[r2SCAN+SOC] Au2Ru3Sc6 (space group Immm, no. 71): volume = 18 Å³/atom